crystal  symmetry  theory  4p-projected electron count per Rb site in the occupied bands  Rb 4p-band center vs. VBM (occupied states) [eV]  5d-projected electron count per Pt site in the occupied bands  Pt 5d-band center vs. VBM (occupied states) [eV]  2p-projected electron count per F site in the occupied bands  F 2p-band center vs. VBM (occupied states) [eV]
RbNaPtF6  P312  r2SCAN  6.0  -8.03  7.4  -3.00  5.6  -3.21